Computed values

crystal	system	method	remark	segregation energy at the most favorable site relative to the corresponding bulk NiAl site, negative if segregating [eV]
substitutional Co on the Al site at the Σ7(321)[-111] symmetric tilt grain boundary in CsCl-type NiAl	boundary loaded with 1.09 solute atoms per nm²	r²SCAN	not checked against measurements	-0.29